First-principles data

AlSc3Si2 in Immm, (001) slab | r2SCAN+rVV10 | specific surface energy: 1.33 J/m²
AsO4P in Pnma | r2SCAN+rVV10 | D_calc: 3.79 g/cc | energy relative to the most stable decomposition products: -88 meV atom⁻¹ | energy of cohesion: 4.92 eV per atom
SeTeZn2 in R3m | r2SCAN meta-GGA | ΔEf: -0.68 eV per atom
AuLaSc in P4/nmm | r2SCAN+rVV10 | D_calc: 8.07 g/cc | energy relative to the most stable decomposition products: -10 meV atom⁻¹ | energy of cohesion: 4.75 eV per atom | N(EF): 0.86 per eV per atom
AlNO2Zn2 in Cc, (110) slab | r2SCAN meta-GGA (remark: may be polar) | specific surface energy: 1.69 J/m²
BiSiTe3 in P-31m | optB86b-vdW | ΔEf: -0.16 eV per atom
AsBaPbPd2 in I4/mmm | r2SCAN meta-GGA | elastic shear modulus: 30 GPa | Young's modulus E: 79 GPa
Ag2Ga3La in P6/mmm, (21-31) slab | r2SCAN meta-GGA | specific surface energy: 0.93 J/m²
P2Sr2Zn in Cmc21 | r2SCAN+rVV10 | D_calc: 4.02 g/cc | energy relative to the most stable decomposition products: -51 meV atom⁻¹ | energy of cohesion: 3.65 eV per atom
Fe13Ni3 in Amm2 | r2SCAN meta-GGA | elongation of the Wulff shape: 1.01 | flatness of the equilibrium crystal habit: 1.01 | surface area fraction of the dominant form on the equilibrium crystal shape: 27 % | area-averaged γ of the equilibrium crystal shape (ECS): 2.501 J/m² | ΔEf (5 nm particle): 0.183 eV per atom | sphericity Ψ of the equilibrium particle shape: 0.97
Mg2OSe in P4/nmm | r2SCAN+rVV10 | ΔEf: -2.17 eV per atom
Fe13Pb3 in Pm-3m | r2SCAN meta-GGA | elastic shear modulus: 34 GPa | Young's modulus E: 94 GPa